Computed values

Mo3 S8 Ti1 (space group P-6m2, no. 187), W_Mo (site 1 of 2), 1 of 12 replaced | rVV10 | ΔE_sub 0.19 eV